First-principles data

Task: estimate the HSE06 result for a (1 0 0) slab of tetragonal TiPd₇ [I4/mmm] (7.7 Å slab) (remark: doubtful: it includes the strain energy of another functional's geometry).
Answer: surface energy 1.63 J/m2

Task: estimate the PBEsol result for a (10-10) slab of trigonal AuNiBi₂ [P-3m1] (11.3 Å slab).
Answer: surface energy 0.65 J/m2